Calculations on the gas-phase DI channel e⁻ + XeF3 → 2e⁻ + XeF2⁺ + F with CCSD(T)//ωB97X-D3(BJ) (remark: not checked against measurements) yield a thermochemical onset at 0 K of 12.39 eV.
Calculations on a free-standing Hf0.5Zr0.5O2 slab (parent phase: monoclinic P21/c, orientation: (001), cation layers: 6) (Hf and Zr in alternate planes, 1×2 cell, bare) with HSE06 on r2SCAN+rVV10 geometries (remark: not checked against measurements) yield a surface formation energy (mean of both faces) of 1.42 J/m2, an energy difference E − E_m (m: bulk monoclinic P21/c phase) of 394.0 meV per cation, an energy of the parent bulk crystal relative to the bulk monoclinic (P21/c) phase of 0.1 meV per cation and a magnitude of the vacuum-level offset between the two faces of 0.01 eV.
With r2SCAN+rVV10//rev-vdW-DF2, we obtain for the reaction cyclo[CH(O)CH2CH2CHCHCH]* + O* → cyclo[CCH(O)CH2CH2CHCH]* + OH* on Ru(10-11) (remark: not checked against measurements) an energy change of the surface reaction, each species adsorbed on its own of 0.26 eV.
Calculations on substitutional Pd on the W site at the maximum of the generalized stacking fault energy (GSFE) curve for 1/2[1-11] slip on the (110) plane in W [No. 229] with r2SCAN (remark: not checked against measurements; the reference site may not be converged) yield a segregation energy at the site closest to the fault plane (negative = bound) of -1.169 eV and a Δγ per 1% of sites (dilute random solution estimate) of -64.7 mJ/m².